Simulation summary

When an O atom (bonded to 1 In, 1 Ga and 2 Zn; 3.84 Å from the defect) at interstitial H (charge +1; as a hydroxyl; nearest metals Ga at 2.5 Å, In at 2.8 Å, In at 2.9 Å, In at 3.0 Å and In at 3.0 Å) in low-density amorphous InGaZnO4 (4.75 g/cm³) is calculated with HSE06 on r2SCAN geometries (remark: such values missed their lab check; a learned potential made the glass; includes a lasting rearrangement of the glass; the sign means little, as η is near 1), the oxygen-17 quadrupolar coupling C_Q is 2.60 MHz.